First-principles data

A Zn atom (neighbours O at 1.89, 1.93 and 2.01 Å; H at 1.72 Å; nearest metal Ga at 2.90 Å; 1.72 Å from the defect) at interstitial H (charge -1; as H on metal; nearest metals Zn at 1.7 Å, In at 2.2 Å, In at 2.2 Å, Ga at 2.9 Å and In at 3.3 Å) in low-density a-InGaZnO4 (ρ = 4.75 g/cm³) was studied in r2SCAN ΔSCF (remark: not checked against measurements; a learned potential made the glass; usually not the lowest form at this charge; includes a lasting rearrangement of the glass; without the cell's charged background, about 0.2 eV higher per unit of positive charge), where its core-level Zn 2p binding-energy shift (relative to its element's mean in the defect-free film) equals -0.60 eV.